Ag₂Pd₂Al₃ in Imm2 by AM05 (remark: doubtful: it includes the strain energy of another functional's geometry) → energy of mixing from Ag4Al3 and Pd4Al3 in the Immm structure -27.60 meV/atom